First-principles data

| crystal | case | method | remark | initial-state O 1s binding-energy shift caused by the defect (one atom 2.5 Å from the defect's centre, the higher in value of 2 sorts there) [eV] | initial-state O 1s binding-energy shift caused by the defect (one atom 2.6 Å from the defect's centre) [eV] | initial-state Hf 4f binding-energy shift caused by the defect (one atom 2.7 Å from the defect's centre) [eV] | initial-state O 1s binding-energy shift caused by the defect (one atom 2.9 Å from the defect's centre) [eV] | initial-state N 1s binding-energy shift caused by the defect (one atom 3.0 Å from the defect's centre) [eV] | initial-state Ti 2p binding-energy shift caused by the defect (one atom 3.0 Å from the defect's centre) [eV] |
|---|---|---|---|---|---|---|---|---|---|
| (010)-oriented monoclinic HfO2 between two (001)-oriented TiN electrodes with O added at an areal density of 7.5 nm⁻² | interstitial F (0.6 Å outside the electrode's outer plane; nearest its centre are F at 0.0 Å, Ti at 2.0 Å and Ti at 2.1 Å) in a stack | PBEsol on r²SCAN geometries | atoms' shifts narrowly missed their lab check; one small model of the interface; includes a wider rearrangement of the stack; atoms move off their sites | -0.04 | -0.02 | 0.26 | -0.01 | -0.26 | 0.02 |